Calculated properties

[DFT (PBEsol)] BaTiO3 [Pm-3m], lattice parameters set to SrTiO3 values: calculated minimum direct band gap = 1.931 eV [measured: unstrained BaTiO3 (Pm-3m): band gap = 3.41 eV (thermal gap from high-temperature equilibrium conductivity (above 600 C), conductivity minimum vs PO2)]